Calculated properties

| Formula | Space group | Functional | Remark | E_mix (ref. Sc2SeS and Y2SeS, both R3m) [meV atom⁻¹] |
|---|---|---|---|---|
| YSc5Se3S3 | Cm | AM05 | doubtful: it includes the strain energy of another functional's geometry | 17.68 |